Q: What does DFT-PBEsol give for Sr3In2O6 (I4/mmm) (-1.5% biaxial strain in the (001) plane)?
A: The electron band mass is 0.29 m₀.

Task: estimate the r2SCAN-L result for strontium nickel niobate (Sr3NiNb2O9) (P-3m1).
Answer: electron band mass 1.07 m₀

Q: What does DFT-PBEsol give for W2Se3Te (P-6m2) (remark: doubtful)?
A: The electron band mass is 0.46 m₀.

Q: What does mTASK give for wurtzite cadmium telluride (+2.4% shear strain between [11-20] and [1-100])?
A: The electron band mass is 0.13 m₀.
In experiments on unstrained CdTe (zincblende, F-43m), the electron mass is 0.1 m_e (300 K).

Q: What does rev-vdW-DF2 give for sulphur (S) (C2/c) (at 2 GPa)?
A: The electron band mass is 0.55 m₀.

Task: estimate the DFT-r2SCAN result for SnMgSe2 (Pmc21).
Answer: electron band mass 0.65 m₀

Q: What does DFT-r2SCAN give for SrPb2SnTe4 (P4/mmm) (+1.5% shear strain between [110] and [001])?
A: The electron band mass is 0.16 m₀.

Q: What does rVV10 give for C6H3Cl2NO2 (P21/m) (at 4 GPa) (remark: doubtful: two programs disagree under rVV10)?
A: The electron band mass is 2.47 m₀.

Task: estimate the r2SCAN+D3(BJ) result for C5H10N2Se2 (C2/c) (on the lattice of C5H10N2S2).
Answer: electron band mass 3.37 m₀

Q: What does PBEsol+D3(BJ) give for C15H15N3O2 (P-1) (remark: doubtful)?
A: The electron band mass is 4.85 m₀.

Q: What does HSE06+D3 give for C6H4BrNO3 (P21/c) (at 1 GPa)?
A: The electron band mass is 2.03 m₀.

Q: What does DFT-HSE06 give for SnO (Pca21) (+1.5% uniaxial strain along [100])?
A: The electron band mass is 0.48 m₀.

Task: estimate the PBEsol+D3(BJ) result for cadmium metaborate (CdB2O4) (I4/m) (on the lattice of MgB2O4).
Answer: electron band mass 0.57 m₀

Q: What does GFN1-xTB (tight binding) give for WSSe (P3m1) (+1.5% biaxial strain in the (0001) plane) (remark: doubtful: it relaxed to a cell whose proportions differ from the given one's by over 8%)?
A: The electron band mass is 0.55 m₀.

Q: What does DFT (LDA) give for LiLaNiSi (F-43m)?
A: The electron band mass is 0.65 m₀.

Q: What does PBEsol+D3 give for C18H12N4 (P-1) (at 0.5 GPa)?
A: The electron band mass is 1.17 m₀.

Q: What does PBEsol+D3(BJ) give for dibarium trisilicate (Ba2Si3O8) (P21) (+1.5% biaxial strain in the (001) plane)?
A: The electron band mass is 0.44 m₀.

Q: What does DFT-PBEsol give for Na2AlH5 (P4/mmm)?
A: The electron band mass is 0.43 m₀.

Task: estimate the DFT-PBEsol result for Ti5Pt4NiGe5 (R3m).
Answer: electron band mass 2.28 m₀

Task: estimate the DFT-HSE06 result for α-boron (R-3m) (+2.4% biaxial strain in the (11-20) plane, other dimensions held).
Answer: electron band mass 0.57 m₀
Experimentally, unstrained B (β-rhombohedral, R-3m) has an electron mass of 4.5 m_e.

Q: What does DFT-PBEsol give for Cd4ZnS5 (R3m) (+1.6% biaxial strain in the (0001) plane)?
A: The electron band mass is 0.12 m₀.

Task: estimate the DFT-PBEsol result for BAlN2 (Pca21) (+1.5% biaxial strain in the (001) plane).
Answer: electron band mass 0.65 m₀

Task: estimate the DFT-HSE06 result for LaAlF6 (Fm-3m) (-2% uniaxial strain along [110]).
Answer: electron band mass 0.64 m₀

Q: What does rSCAN give for LiHg2InSe2S2 (P-4) (+2% biaxial strain in the (001) plane, other dimensions held)?
A: The electron band mass is 0.13 m₀.

Task: estimate the DFT (LDA) result for Cs2Se5 (C2/m).
Answer: electron band mass 0.27 m₀

Task: estimate the DFT-r2SCAN result for Zn2CdSe3 (Cmc21).
Answer: electron band mass 0.12 m₀

Q: What does r2SCAN+D3(BJ) give for 21H-silicon carbide (P3m1) (-1% biaxial strain in the (0001) plane)?
A: The electron band mass is 0.49 m₀.
When unstrained SiC (phase not stated) is measured, the electron mass is 0.6 m_e (mean value).

Q: What does DFT-r2SCAN give for Zr3Pd4As4 (I-42m)?
A: The electron band mass is 0.43 m₀.

Q: What does DFT (LDA) give for Cs2ScI5 (P4/mmm) (+1.5% uniaxial strain along [001]) (remark: doubtful)?
A: The electron band mass is 3.00 m₀.

Q: What does DFT-r2SCAN give for γ-tellurium dioxide (P212121) (-1% uniaxial strain along [001])?
A: The electron band mass is 0.67 m₀.

Q: What does DFT-r2SCAN give for K2MgC2O6 (R-3m)?
A: The electron band mass is 1.13 m₀.

Task: estimate the DFT-r2SCAN result for Pb2YSbO6 (Fm-3m) (on the lattice of Ba2YSbO6).
Answer: electron band mass 0.33 m₀